DFT results

At the r2SCAN+rVV10 on rev-vdW-DF2 geometries level, an ordered monolayer of the phosphonic acid C8H19O3P (R-PO(OH)2 → RPO3* + H2, R = octyl) on bare Ir(111) surface (areal density 3.93 nm⁻², 1-molecule supercell) (remark: not checked against measurements) shows a work function of the bare surface of 5.64 eV. At the rev-vdW-DF2 level, an ordered monolayer of the amine C18H39N (R-NH2 → RNH2*, R = octadecyl) on bare Mo2N(001) in its β phase (areal density 5.54 nm⁻², 1-molecule supercell) (remark: not checked against measurements; r2SCAN+rVV10's magnetism here may be an artefact) shows a work function of the bare surface of 4.14 eV.